DFT results

RbBa(NH2)3 (C2/c)
functional: r2SCAN shifted to the HSE06 gap
long-wavelength refractive index: 1.66
electronic part of the relative permittivity (εel): 2.75
refractive index at a wavelength of 589 nm: 1.69
double refraction at long wavelengths: 0.053
optical birefringence at 589 nm: 0.071
Abbe value: 27

Na2HTeSO5F3 (P21/c)
functional: DFT-r2SCAN
G: 15.3 GPa
Young's modulus of elasticity: 39.9 GPa
Poisson's ratio: 0.31
D_calc: 3.49 g/cm^3
K: 33.4 GPa
universal anisotropy factor AU: 0.64

Bi6AsO12 (R-3)
functional: DFT-r2SCAN
real part ε1 of the complex permittivity for 633 nm light: 5.2
imaginary part of the relative permittivity at 633 nm: 0.52

C24H24FeN6O2S2 (P-1)
functional: r2SCAN+rVV10
electron DOS effective mass: 3.4 m0
effective conduction band density of states (300 K): 1.6e+20 per cm³
energy offset of the next same-spin conduction band: 0.09 eV
energy offset to the CBM of the other spin channel: 0.03 eV
DOS effective mass m*_DOS (holes): 12 m0
valence-band effective DOS at room temperature: 9.8e+20 per cm³